Sb_2 cluster on the clean m-HfO$_{2}$($\bar{1}$11) surface, lowest flat-lying form by r2SCAN+rVV10 → r$_{min}$(Sb-Sb) within the cluster 2.60 Å, nearest-neighbor distance to a surface O atom 2.08 Å, overall charge state of the cluster from Bader charge analysis 0.11 e, μ$_{spin}$(cluster), Hirshfeld 0.0 μ_B, cluster–support adhesion energy, E$_{adh}$ (gas-phase cluster fixed in the adsorbed geometry as reference, positive for binding) 1.57 eV